First-principles data

Y2InSn2 (P4/mbm) | DFT (LDA) (remark: doubtful) | density of states within about 0.2 eV of the Fermi level 0.581 states/eV per atom
rhombohedral Mg2YPd4Al(11-20) slab (R-3m), 4.5 Å slab | r²SCAN+D3(BJ) | density of states within about 0.2 eV of the Fermi level 0.511 states/eV per atom
cubic TiNbMoCo (F-43m), Nb_Co (q = 0), 32-atom cell, chemical potentials of the pure elements | PET-OMat-S (machine-learned potential) | formation energy 0.91 eV
monoclinic Sc2CrC2(001) slab (C2/m), 11.0 Å slab | DFT (PBEsol) | work function 3.38 eV
tetragonal Zr5TaZn4(110) slab (P4/mmm), 7.1 Å slab | BEEF-vdW | density of states within about 0.2 eV of the Fermi level 1.180 states/eV per atom
Ba2AuS3 (C2/m) | DFT (r2SCAN) | density of states within about 0.4 eV of the Fermi level 0.089 states/eV per atom
tetragonal Ru2Ni2Cu(110) slab (I4/mmm), 5.5 Å slab | DFT (r2SCAN) | density of states within about 0.2 eV of the Fermi level 1.053 states/eV per atom
tetragonal Mg3HfPd4(110) slab (P4/mmm), 11.5 Å slab | DFT (r2SCAN) | mean distance to the nearest neighbour 2.699 Å | distance between the film's outermost nuclei 9.321 Å | shortest distance between two atoms 2.609 Å